When the gas-phase dissociation SnCl3(NMe2) → SnCl3 + NMe2 is calculated with PBE0-D3(BJ)//ωB97X-D3(BJ) (remark: not checked against measurements), the bond dissociation energy D_0 is 2.33 eV.

We ran optB88-vdW//rev-vdW-DF2 on the reaction Rh(C2H4)2(Cp)* → Rh(C2H4)(Cp)* + C2H4* on Rh(111) precovered with 3.8 NH per nm² (in-plane cell area 1.57 nm²) (remark: the same calculation in rev-vdW-DF2 missed its lab check on clean surfaces' barriers; only an estimate, as no saddle converged) and found that its Ea from the adsorbed reactant is 1.07 eV and its transition-state destabilization relative to the clean surface, both energies referenced to the gas (positive = less stable) is 0.01 eV.

We ran LDA on parallel bilayer GaS (lower)/PtS2 (upper) under interlayer sliding (initial stacking AbbA BcA, final stacking AbbA CaB) (stacking listed bottom to top, anions in uppercase, layers strained to a common in-plane lattice constant) (remark: not checked against measurements; the LDA lacks long-range dispersion) and found that its interlayer binding energy (in AbbA BcA stacking) is 10.77 meV/Å².

We ran r2SCAN+rVV10 on wurtzite Al0.67Sc0.33N alloyed with B at 16.7% of the cation sites ((0001) film, εxx = εyy = +3%, single SQS cell (Al24Sc16B8N48), single ferroelectric domain) (remark: this method missed its lab check) and found that its out-of-plane d33,f of a substrate-clamped film is 19.26 pm/V.

We ran rev-vdW-DF2 on atomic H on the Si-terminated MnP-type RhSi(011) surface (axes b < a < c, 1.3 H atoms/nm², most stable site) and found that its frozen-host frequency of the lowest-lying of the three vibrational modes of the hydrogen atom is 466 cm^-1, its H local vibrational mode (LVM) frequency, middle of three, host frozen is 875 cm^-1 and its highest of the three vibrational frequencies of H (host atoms fixed) is 1318 cm^-1.

When a Pca2_1 ZrO2 (011) slab in vacuum (6 cation layers) (P ∥ c, 3 H2O(ads) per face and 1 H⁺ transferred (+ face → − face) per 38 Å² cell) is calculated with r2SCAN+rVV10 (remark: not checked against measurements), the relative polar displacement (film center/bulk, along P_bulk) is 108 %, the magnitude of the in-plane relative cation–anion displacement in the middle of the slab is 0.215 Å and the cation off-centering with respect to the anion sublattice in the middle of the film, toward the positive face is 0.227 Å.

We ran HSE06 on Ni2BaP4 (I4/mmm) (structure optimized with r2SCAN) and found that its ballistic conductance per unit area across the (001) plane is 0.316 ×10¹⁵ S/m², its ballistic conductance per unit area across the (100) plane is 0.323 ×10¹⁵ S/m², its ballistic conductance per unit area across the (110) plane is 0.354 ×10¹⁵ S/m², its ballistic conductance per unit area across the (101) plane is 0.339 ×10¹⁵ S/m² and its ballistic conductance per unit area across the (111) plane is 0.352 ×10¹⁵ S/m².

When the etch step (*Ge)2(*GeCl)SiCl + HCl(g) → (*Ge)2SiCl2 + *GeHCl (HCl breaking the Si-Ge dimer bond) on Si0.5Ge0.5(100)-(2×1), with one Cl on each dimer atom (at the Si that starts bonded to Cl at 2.04, Ge at 2.38, Ge at 2.39 and Ge at 2.46 Å, whose 2.46 Å bond breaks, 1.22 nm² cell) is calculated with transition-state theory on r2SCAN+rVV10 (remark: this method missed its lab check on barriers; one random arrangement of the alloy), the base-10 logarithm of the reaction rate in s⁻¹ per unoccupied site, starting from the gaseous reactant at 1 Torr and 25 °C is -22.3, the base-10 logarithm of the reaction rate in s⁻¹ per unoccupied site, starting from the gaseous reactant at 1 Torr and 250 °C is -11.5, the base-10 logarithm of the reaction rate in s⁻¹ per unoccupied site, starting from the gaseous reactant at 1 Torr and 600 °C is -5.6, the log₁₀ of the surface reaction rate constant k (s⁻¹) from the adsorbed state at 25 °C is -15.8 and the log₁₀ of the surface reaction rate constant k (s⁻¹) from the adsorbed state at 250 °C is -4.1.

We ran HSE06 on r2SCAN geometries on an In atom (bonded to 6 O at 2.06 to 2.30 Å) in amorphous In-Ga oxide (In:Ga = 1:1) (defect-free, quenched sample 2) (remark: such values missed their lab check, which had only other elements; a learned potential made the glass) and found that its ¹¹⁵In quadrupole coupling C_Q (eQV_zz/h) is -215 MHz.

We ran rev-vdW-DF2 on the cyclic adsorbate cyclo[C(CCH)CCHCHCH] on an Ir(211) slab and found that its Bader charge on the adsorbate (net) is -0.69 e, its adsorption-induced work function change at a coverage of one adsorbate per 1.09 nm² is -0.76 eV and its upper end of the adsorbate's harmonic vibrational spectrum is 3101 cm^-1.

When the reaction BF3(OH2)(g) → BF3(g) + H2O(g) is calculated with ωB97M-V//ωB97X-D3(BJ) (remark: not checked against measurements), the bond dissociation energy D_0 is 0.32 eV.

We ran transition-state theory on optB88-vdW//r2SCAN+rVV10 on the reaction Ru(tmm)(CO)3 → Ru(tmm)(CO)2* + CO (Ru(tmm)(CO)3 = tricarbonyl(trimethylenemethane)ruthenium) at a full inhibitor layer of acetylacetone (enol) (bound by Hacac + OH* → C5H7O2* + H2O; 2.8 per nm²), less one molecule per cell, on wurtzite CoO(0001) with 5.7 bridging OH per nm² (a model of cobalt's native oxide) (1.40 nm² cell, gas at 10 Pa) (remark: not checked against measurements; from a constrained structure, not a true saddle; this method nearly closes the oxide's gap; with estimated vibrations) and found that its common logarithm of the forward reaction rate coefficient (per second, from the adsorbed state) at 250 °C is -2.6.

We ran r2SCAN+rVV10 on the band of the rock of CH3 bonded to N (mixed with the antisymmetric deformation of CH3 bonded to N; the highest in wavenumber of 6 such; one mode per cell) at the reacting site after the step O-H* + SiMe2(NMe2)2 → O-SiMe(NMe2)2* + CH4 on a-SiO2 surface at a coverage of 4.1 OH/nm² (in-plane cell area of 1.5 nm²) (remark: such values missed their lab check in r2SCAN+rVV10; one small patch, and a learned potential made the glass; the product may have lower forms) and found that its harmonic vibrational wavenumber ν̃ is 1323 cm^-1 and its harmonic vibrational frequency upon H-to-D isotopic substitution is 1251 cm^-1.

We ran LDA on r2SCAN+rVV10 geometries on a free-standing (110) slab of tetragonal (P42/nmc) HfO2 with 6 cation layers (indices based on a 3.6 × 3.6 × 5.2 Å unit cell, -1.5% in-plane biaxial strain, no adsorbates) (remark: not checked against measurements) and found that its energy of the corresponding bulk at the same strain with respect to unstrained monoclinic (P21/c) bulk is 108.8 meV per cation.

We ran PBEsol ΔSCF on r2SCAN geometries on an Ir substitutional (Ir_Si) in elemental silicon (charge +1, atom: Si with 1 Ir at 2.33 Å and 3 Si at 2.38 Å, 2.3 Å from the defect) (remark: such values missed their lab check; one k-point can split like atoms by about 0.3 eV; the frozen core may make Si's shifts 10 to 20% too large; less sure, as charge may have moved towards the hole) and found that its Si 2p binding energy shift with respect to the pristine bulk is 0.36 eV.

We ran HSE06 on D022 Al3Ti (I4/mmm) (D022 structure) (remark: not checked against measurements) and found that its total Fermi surface area, summed over both spins is 21.2 Å⁻², its average Fermi velocity is 6.83 ×10⁵ m/s and its DOS at EF is 0.324 states/(eV atom).

When monoclinic (P21/c) HfO2 with Sc on 6.25% of the cation sites and compensating vacancies on 1.56% of the O sites (stress-free, one quasi-random Hf30Sc2O63 cell) is calculated with HSE06 on r2SCAN+rVV10 geometries (remark: not checked against measurements), the HOMO energy relative to the polar Pca2_1 phase, anion-aligned is 0.03 eV and the ΔE_CBM vs polar Pca21 phase (anion alignment) is 0.18 eV.

We ran LDA on polar orthorhombic (Pca21) Hf0.5Zr0.5O2 with Sc on 6.25% of the cation sites and compensating vacancies on 1.56% of the O sites ((111) film with εxx = εyy = -3% in the film plane, one quasirandom Hf15Zr15Sc2O63 supercell, monodomain, index 1 for the long axis, index 3 for the polarization direction relative to fluorite) (remark: not checked against measurements) and found that its 33 component of the piezoelectric stress tensor e is -2.39 C m⁻², its 31 component of the piezoelectric stress tensor e is -0.24 C m⁻², its 32 component of the piezoelectric stress tensor e is -1.80 C m⁻², its 15 component of the piezoelectric stress tensor e is 0.04 C m⁻² and its 24 component of the piezoelectric stress tensor e is 0.87 C m⁻².

We ran CCSD(T)//ωB97X-D3(BJ) on the gas-phase dissociative ionization e⁻ + Si(nPr)(OMe) → Si(nPr) + OCH3⁺ (rearranged) + 2 e⁻ (remark: not checked against measurements) and found that its thermochemical onset at 0 K is 11.87 eV.

When oxygen vacancy near the a-HfO2/a-InGa3Zn2O8 interface (d = 0.7 Å from interface 1 into a-InGa3Zn2O8, first shell 1 Ga / 1 Hf / 1 Zn, EF = EV (a-InGa3Zn2O8), μ ref. O2 molecule) is calculated with HISS (remark: one site in one model; includes a wider rearrangement of the stack; not converged with the cell's size; not checked against measurements), the ΔEf, charge state +1 is 0.63 eV.

When the aqueous conversion of [Hf(HPO4)(H2O)6]²⁺ (dodecahedral, singlet, ligand bound by 2 phosphoryl O, protonated at phosphoryl O) to [Hf(H2PO4)(OH)(H2O)5]²⁺ (pentagonal bipyramidal, singlet, ligand bound by 1 phosphoryl O, protonated at phosphoryl O ×2) (balanced by liquid water; ligand, in any protonation state: phosphate) is calculated with LC-ωPBE-D3(BJ)/SMD//B3LYP-D4 with no outer waters (remark: not checked against measurements), the standard Gibbs free energy change at 25 °C is 0.1 kJ mol⁻¹.

We ran DD-PBE0 on (O2)_i in amorphous In–Ga–Zn–O (In:Ga:Zn = 3:2:1) (void-edge site that at charge 0 holds triplet O2 bound end-on to Zn, O–Zn = 2.36 Å, distal O not bonded to a metal, Fermi energy at the conduction band bottom, O2 gas as reference) (remark: a learned potential made the glass; not checked against measurements, and a related check on crystals missed; without dispersion; one site in one model) and found that its ΔEf (charge 0) is 1.28 eV, its ΔEf (charge -1) is 0.32 eV and its ΔEf (charge -2) is -0.55 eV.

When a neutral C vacancy (V_C) in molybdenum monocarbide (P-6m2) is calculated with RPBE on r2SCAN geometries (remark: not checked against measurements), the defect formation energy with the carbon chemical potential set to diamond is 1.87 eV.

When gaseous NbCl4(OH) is calculated with PBE0-D3(BJ), the dipole moment is 1.42 D, the energy of the highest-lying occupied molecular orbital is -9.04 eV, the theoretical ΔE_HOMO-LUMO is 4.93 eV, the E_ZPE is 49.1 kJ mol⁻¹, the standard molar entropy S°_m(298 K) is 406 J/(mol K) and the strongest infrared absorption peak, harmonic wavenumber is 614 cm^-1.